Calculated properties

At the PBEsol on HSE06 geometries level, the point defect Re$_{i}$ in c-Si (charge -1, spin 1, about Td symmetry, nucleus: Si with 4 Si at 2.31 to 2.39 Å and 1 Re at 2.46 Å, 2.46 Å from the atom with the most spin, mean of 4 alike) (remark: sensitive to the k-mesh) shows a ∫(ρ↑ − ρ↓) dV over the atom's Voronoi cell of 0.126 electrons.
At the DFT-HSE06 level, the point defect Ni$_{Hf}$ in monoclinic HfO$_{2}$ [P2$_{1}$/c, #14] (charge +1, spin 1/2, about C1 symmetry, nucleus: Hf with 7 O at 2.04 to 2.37 Å, 2.37 Å from the atom with the most spin) (remark: a lower, rearranged state exists; the ground state is unsure) shows a ∫(ρ↑ − ρ↓) dV over the atom's Voronoi cell of -0.009 electrons, a N$_{p}$↑ − N$_{p}$↓ in the atom's PAW sphere of -0.001 electrons and a d-orbital spin population in the atom's PAW sphere of -0.008 electrons.
According to DD-PBE0 on HSE06 geometries, the point defect Cu$_{Ti}$ in anatase (TiO$_{2}$) (charge -1, spin 1, about D2d symmetry, nucleus: Ti with 6 O at 1.87 to 1.98 Å, 3.74 Å from the atom with the most spin, mean of 4 alike) has a ∫(ρ↑ − ρ↓) dV over the atom's Voronoi cell of 0.018 electrons.
At the r²SCAN on HSE06 geometries level, the point defect V$_{C}$ in 4H-SiC (4H polytype, charge -1, spin 1/2, on the quasi-cubic site of C, about Cs symmetry, nucleus: C with 4 Si at 1.87 to 1.93 Å, 1.93 Å from the atom with the most spin, mean of 2 alike) shows a ∫(ρ↑ − ρ↓) dV over the atom's Voronoi cell of 0.058 electrons.
According to PBEsol on HSE06 geometries, the Zr$_{Si}$-V$_{Si}$ associate in low quartz (SiO$_{2}$) (charge -1, spin 1/2, about C1 symmetry, nucleus: Si with 4 O at 1.59 to 1.71 Å, 2.43 Å from the atom with the most spin) has a ∫(ρ↑ − ρ↓) dV over the atom's Voronoi cell of 0.006 electrons.
At the DFT-HSE06 level, the point defect Mg$_{Sn}$ in tetragonal rutile SnO$_{2}$ (charge 0, spin 1, about C2v symmetry, nucleus: Sn with 6 O at 2.03 to 2.08 Å, 3.58 Å from the atom with the most spin, mean of 4 alike) shows a ∫(ρ↑ − ρ↓) dV over the atom's Voronoi cell of 0.000 electrons.
According to PBEsol on HSE06 geometries, the point defect P$_{i}$ in cubic InP [F$\bar{4}$3m, #216] (charge +2, spin 1/2, about C3v symmetry, nucleus: In with 5 P at 2.50 to 2.91 Å, 2.91 Å from the atom with the most spin, mean of 3 alike) (remark: this charge is never the stable one) has a ∫(ρ↑ − ρ↓) dV over the atom's Voronoi cell of 0.011 electrons.
According to r²SCAN on HSE06 geometries, a vacancy of Ge next to a vacancy of Si in zinc-blende SiGe [F-43m] (an ordered alloy, charge -3, spin 1/2, about C1 symmetry, nucleus: Ge with 3 Si at 2.43 to 2.45 Å, 3.3 Å from the atom with the most spin) (remark: sensitive to the k-mesh) has a ∫(ρ↑ − ρ↓) dV over the atom's Voronoi cell of 0.024 electrons.
According to PBEsol on HSE06 geometries, the point defect Fe$_{Si}$ in beta-Si$_{3}$N$_{4}$ (charge -1, spin 5/2, about Cs symmetry, nucleus: Si with 4 N at 1.68 to 1.75 Å, 3.05 Å from the atom with the most spin, mean of 2 alike) has a ∫(ρ↑ − ρ↓) dV over the atom's Voronoi cell of 0.020 electrons.
At the DFT-HSE06 level, a vacancy of As in zinc-blende GaAs [F-43m] (charge +2, spin 1/2, about C3v symmetry, nucleus: As with 4 Ga at 2.45 to 2.46 Å, 6.02 Å from the atom with the most spin, mean of 3 alike) (remark: this charge is never the stable one) shows a ∫(ρ↑ − ρ↓) dV over the atom's Voronoi cell of 0.007 electrons and a N$_{p}$↑ − N$_{p}$↓ in the atom's PAW sphere of 0.004 electrons.
According to DFT-HSE06, the point defect V$_{Hf}$ in zircon-type HfSiO$_{4}$ (charge -1, spin 1/2, about C1 symmetry, nucleus: Hf with 8 O at 2.09 to 2.28 Å, 4.23 Å from the atom with the most spin) (remark: this charge is never the stable one) has a ∫(ρ↑ − ρ↓) dV over the atom's Voronoi cell of 0.000 electrons.
According to PBEsol on HSE06 geometries, P on N's site in wurtzite AlN [P63mc] (charge +3, spin 1/2, about C1 symmetry, nucleus: Al with 4 N at 1.87 to 1.91 Å, 4.98 Å from the atom with the most spin) (remark: a lower, rearranged state exists) has a ∫(ρ↑ − ρ↓) dV over the atom's Voronoi cell of 0.008 electrons.
At the r²SCAN on HSE06 geometries level, In on Al's site in α-Al2O3 [R-3c] (charge +1, spin 1/2, about C1 symmetry, nucleus: Al with 6 O at 1.82 to 1.96 Å, 1.95 Å from the atom with the most spin) shows a ∫(ρ↑ − ρ↓) dV over the atom's Voronoi cell of -0.004 electrons.
At the DFT-HSE06 level, the V$_{N}$-H$_{i}$ associate in Si$_{2}$N$_{2}$O [Cmc2$_{1}$, #36] (charge -1, spin 1/2, about C1 symmetry, nucleus: Si with 1 H at 1.54 Å, 1 O at 1.66 Å and 2 N at 1.78 to 1.81 Å, with the most spin) (remark: this charge is never the stable one) shows a ∫(ρ↑ − ρ↓) dV over the atom's Voronoi cell of 0.249 electrons, a s-orbital spin population in the atom's PAW sphere of 0.036 electrons, a N$_{p}$↑ − N$_{p}$↓ in the atom's PAW sphere of 0.060 electrons and a d-orbital spin population in the atom's PAW sphere of 0.025 electrons.